Simulation summary

Calculations on NiAl (CsCl structure) Σ3 (111)[1-10] STGB containing W substituted for Al (with 1.76 solute atoms per square nanometre) with PBEsol (remark: not checked against measurements) yield a lowest segregation energy relative to the same kind of site in bulk NiAl (negative if bound) of -0.67 eV.